Crystal  Symmetry  Case  Theory  Remark  Result
ScInB2N4  #156  -  r²SCAN  -  hole conductivity effective mass (directional harmonic mean) 0.674 mₑ; 50th-percentile optical transition energy 6.768 eV
MoW3Se6Te2  #25  shear strain of +4.5% between the [010] and [001] directions  r2SCAN+D3(BJ)  -  hole conductivity effective mass (directional harmonic mean) 0.604 mₑ; strain energy per atom 2.236 meV/atom; σ_shear 0.654 GPa
SnCs2BrI3  #107  -  r²SCAN  -  hole conductivity effective mass (directional harmonic mean) 0.140 mₑ
KNbO3  Pm-3m  -  LAK  doubtful  hole conductivity effective mass (directional harmonic mean) 1.586 mₑ
K2NiF4-type Ca2GeO4  -  biaxial ε∥ = +0.75%, (001) plane  LDA  -  hole conductivity effective mass (directional harmonic mean) 1.195 mₑ; strain energy per atom 1.003 meV/atom; average of the two in-plane principal stresses (tension taken as positive) 2.134 GPa
Li10SiP2Se12  P42mc  -0.5% uniaxial strain along [100]  HSE06  doubtful  hole conductivity effective mass (directional harmonic mean) 2.859 mₑ
K2TeI6  #87  keeping the K2TeAt6 lattice  LDA  -  hole conductivity effective mass (directional harmonic mean) 0.972 mₑ
ordered Al0.5Ga0.5N  #156  +1.2% uniaxial strain parallel to [0001]  PBEsol  -  hole conductivity effective mass (directional harmonic mean) 0.592 mₑ; strain energy per atom 1.671 meV/atom; uniaxial stress σ (positive in tension) 4.163 GPa
Li2RbBrCl2  #71  -1.6% uniaxial strain parallel to [010]  r2SCAN+rVV10  doubtful  hole conductivity effective mass (directional harmonic mean) 1.150 mₑ
Ge4RuP4  #1  -  r²SCAN  -  hole conductivity effective mass (directional harmonic mean) 1.066 mₑ
TaLiTe2  #194  -  mTASK  -  hole conductivity effective mass (directional harmonic mean) 0.763 mₑ
InLaS2  #166  -  MS2  -  hole conductivity effective mass (directional harmonic mean) 0.398 mₑ
ordered Si0.5Sn0.5  #82  biaxial ε∥ = +0.8%, (001) plane  LDA  -  hole conductivity effective mass (directional harmonic mean) 0.085 mₑ
GaSiP  #160  -  SCAN  -  hole conductivity effective mass (directional harmonic mean) 0.271 mₑ
SnH3BrClF  #62  -  r2SCAN+D3(BJ)  -  hole conductivity effective mass (directional harmonic mean) 3.075 mₑ
KScC2O6  R-3  on the lattice of KTlC2O6  r²SCAN  doubtful: two programs disagree under PBEsol  hole conductivity effective mass (directional harmonic mean) 3.401 mₑ
TiAl2BaO6  #148  -  r²SCAN  doubtful  hole conductivity effective mass (directional harmonic mean) 2.065 mₑ
ZnSnAsP  I212121  +3.6% uniaxial strain along [100]  GLLB-SC  -  hole conductivity effective mass (directional harmonic mean) 0.106 mₑ
C6H6N2O2  #33  2 GPa  r2SCAN+D3(BJ)  doubtful: two programs disagree under rVV10  hole conductivity effective mass (directional harmonic mean) 4.654 mₑ
ordered Zr0.75Ti0.25O2  #215  2.5 GPa  HSE06  doubtful  hole conductivity effective mass (directional harmonic mean) 2.273 mₑ
CuAu-ordered GaP0.5As0.5  -  -  PBEsol  -  hole conductivity effective mass (directional harmonic mean) 0.143 mₑ
NbY3O7  #63  biaxial ε∥ = +2.4%, (001) plane  r2SCAN+D3(BJ)  -  hole conductivity effective mass (directional harmonic mean) 2.022 mₑ; strain energy per atom 13.12 meV/atom; average of the two in-plane principal stresses (tension taken as positive) 6.540 GPa
Na3BrI2  #9  P1 configuration, 56% heteroatomic pairs  PBEsol  doubtful  hole conductivity effective mass (directional harmonic mean) 1.998 mₑ
GeS2  #137  -  r2SCAN+D3(BJ)  -  hole conductivity effective mass (directional harmonic mean) 1.116 mₑ
KAcCl4  Imma  -  PBEsol  -  hole conductivity effective mass (directional harmonic mean) 1.437 mₑ; total energy with respect to the P4/mmm-ordered phase 13.76 meV/atom
Hg2Mg2SSe3  #160  -  r²SCAN  -  hole conductivity effective mass (directional harmonic mean) 0.191 mₑ
NbTaSc2N4O2  #6  -  LAK  -  hole conductivity effective mass (directional harmonic mean) 1.140 mₑ
CuNaPb2S2F2  #115  -  r²SCAN  doubtful  hole conductivity effective mass (directional harmonic mean) 1.323 mₑ
C6H10Br2HgN2S4  #2  1.5 GPa  r2SCAN+D3(BJ)  -  hole conductivity effective mass (directional harmonic mean) 2.999 mₑ
Cs2SeS2  #36  -  LDA  -  hole conductivity effective mass (directional harmonic mean) 2.825 mₑ
Si2HCl5  #14  +1.2% uniaxial strain parallel to [001]  LDA  -  hole conductivity effective mass (directional harmonic mean) 3.294 mₑ
Au2CdSiS2Se2  Fmm2  -  HSE06  doubtful  hole conductivity effective mass (directional harmonic mean) 0.529 mₑ